Computed values

We ran r²SCAN on beta-NaVO3 [Pnma] and found that its electron effective mass me* along the b direction is 2.4 mₑ, its electron mass parallel to the c-axis is 17 mₑ and its a-axis electron effective mass is 25 mₑ.
We ran r2SCAN shifted to the HSE06 gap on CuSeO3 [P2_1/c, no. 14] and found that its long-wavelength refractive index is 1.95, its optical dielectric constant is 3.80, its refractive index at 589 nm is 2.01, its optical birefringence (λ → ∞) is 0.088, its optical birefringence at 589 nm is 0.098 and its Abbe coefficient is 20.
We ran r2SCAN+rVV10 on KEuPSe4 [Pnma] and found that its energy above the hull (EAH) is 18 meV per atom, its cohesive energy Ec is 3.68 eV per atom and its crystal density is 4.45 g/cm³.
When MoCoPt6 [C2/m, no. 12] is calculated with r²SCAN (remark: metallic, and in good metals electrons carry most of the heat), the Pugh ratio (K/G) is 2.59, the longitudinal wave velocity is 4.62 km/s, the transverse acoustic velocity is 2.33 km/s, the Debye-averaged speed of sound is 2.62 km/s, the Debye temperature (ΘD) is 317 K and the minimum lattice thermal conductivity κ_min is 0.86 W/(m K).